Computed values

1. reaction Rh(C2H4)2(acac)* → Rh(C2H4)(acac)* + C2H4* on Rh(111) precovered with 5.7 NH per nm², 1.57 nm² cell, acac: acetylacetonate: r2SCAN+rVV10//rev-vdW-DF2 (remark: the same calculation in rev-vdW-DF2 missed its lab check on clean surfaces' barriers; the barrier may be far too high, as the path may not begin at the reactant's lowest pose; DFT didn't follow the whole path; the slab's lower magnetic state isn't used; it binds differently on the clean surface; the clean surface's value is doubtful) difference in gas-referenced transition-state energy between the covered and clean surfaces (covered − clean) 2.16 eV
2. the reaction CH3OH* → CH2OH* + H* on Ru(0001) precovered with 2.5 acac per nm², 1.59 nm² cell, acac: acetylacetonate: r2SCAN+rVV10//rev-vdW-DF2 (remark: the same calculation in rev-vdW-DF2 missed its lab check on clean surfaces' barriers; the barrier may be too high, as the path starts above the reactants' lowest state; the clean surface's cell may differ in width) difference in gas-referenced transition-state energy between the covered and clean surfaces (covered − clean) 0.56 eV
3. surface reaction CH<sub>3</sub>OH* → CH<sub>3</sub>* + OH* on Mo(110) precovered with 2.3 (EtCp)/nm², A = 1.75 nm²: RPBE//rev-vdW-DF2 (remark: it binds differently on the clean surface; the clean surface's cell may differ in width) difference in gas-referenced transition-state energy between the covered and clean surfaces (covered − clean) 0.64 eV
4. the reaction H2O* → OH* + H* on Ir(111) precovered with 2.9 CH2CHCH2 per nm², 1.03 nm² cell: r2SCAN+rVV10//rev-vdW-DF2 (remark: the same calculation in rev-vdW-DF2 missed its lab check on clean surfaces' barriers; it binds differently on the clean surface) difference in gas-referenced transition-state energy between the covered and clean surfaces (covered − clean) -0.05 eV